Calculated properties

(101) surface of α-cristobalite SiO2 with 4.9 Q³ silanols/nm², band of the O-H stretch of OH bonded to Hf (the highest in wavenumber of 3 such; one mode per cell) at the reacting site before the step Hf-O-H* + TiCl4 → Hf-O-TiCl3* + HCl (earlier: HfCl4 binds at O-H and loses Cl as HCl, then H2O replaces the grafted group's Cl with OH, releasing HCl (three times)), 1.6 nm² cell by DFT-PBEsol (remark: such values missed their lab check in r2SCAN+rVV10) -> harmonic wavenumber 3828 1/cm
β-Si3N4(0001) with 6.0 NH2 and 6.0 NH per nm², band of the Si-N stretch of NH2 bonded to Si (3 modes per cell) at the reacting site before the step N-H* + HfCp(NMe2)3 → N-Hf(C5H5)(NMe2)2* + HNMe2, 1.5 nm² cell by r2SCAN+rVV10 (remark: such values missed their lab check in r2SCAN+rVV10) -> intensity-weighted centroid of the harmonic frequencies 835 1/cm, harmonic frequency with H replaced by D 794 1/cm
bare molybdenum (110) substrate, band of the O-C stretch of CH3 bonded to O (one mode per cell) at the reacting site before the step OMe* + H* → MeOH (earlier: MeOH dissociates at a bond to H), 1.1 nm² cell by rev-vdW-DF2 (remark: such values missed their lab check in r2SCAN+rVV10) -> harmonic wavenumber 977 1/cm
(2×1) reconstruction of clean Si(001), band of the antisymmetric Ge-H stretch of GeH2 bonded to Ge (mixed with the antisymmetric Ge-H stretch of GeH2 bonded to two Ge; one mode per cell) at the reacting site after the step Ge2H6(g) → Ge2H5* + H* (at the two atoms of one dimer (bare Ge and bare Ge)), 2.4 nm² cell by r2SCAN+rVV10 (remark: the product may have lower forms) -> harmonic wavenumber 2139 1/cm, anharmonic wavenumber estimated from a Morse potential 2059 1/cm, harmonic frequency with H replaced by D 1525 1/cm